Simulation summary

According to HSE12, Au1 Bi1 Te2 (#166) (constrained to the InBiTe2 lattice) (remark: without LO-TO splitting) has an ω_max(Γ) of 91 1/cm.

At the LDA level, CsNaZn2P2 (P4mm) (remark: without LO-TO splitting) shows an ω_max(Γ) of 307 1/cm.

At the PET-OMAD-S (machine-learned potential) level, C1 N2 Ta2 V1 (#6) (remark: without LO-TO splitting) shows an ω_max(Γ) of 747 1/cm.

According to PET-OMat-S (machine-learned potential), Ba1 Ga1 Pt4 (#216) (remark: without LO-TO splitting) has an ω_max(Γ) of 184 1/cm.

At the PBEsol level, Li1 N1 O1 Pb1 (#160) (remark: without LO-TO splitting) shows an ω_max(Γ) of 550 1/cm.

At the HSE06 level, Au1 Cu2 Se4 V1 (#111) (remark: without LO-TO splitting) shows an ω_max(Γ) of 342 1/cm.

At the EAM (force field) level, Ag4 Pd4 Pt1 (#139) (+2% [001] uniaxial strain) (remark: without LO-TO splitting) shows an ω_max(Γ) of 178 1/cm.

At the HSE06 level, NiAs-type NbS (#194) (ε_biax = -1.5% in the (10-10) plane) (remark: without LO-TO splitting) shows an ω_max(Γ) of 409 1/cm.

At the r2SCAN level, Ge2 La2 Se1 (#166) (remark: without LO-TO splitting) shows an ω_max(Γ) of 167 1/cm.

According to SG4, Ga1 Sc2 Zn1 (#123) (remark: without LO-TO splitting) has an ω_max(Γ) of 283 1/cm.

At the PBEsol level, Ca1 Se1 Te4 Zn4 (#44) (remark: without LO-TO splitting) shows an ω_max(Γ) of 250 1/cm.

At the HSE06 level, F4 Sb1 Tl1 (#5) (remark: without LO-TO splitting) shows an ω_max(Γ) of 530 1/cm.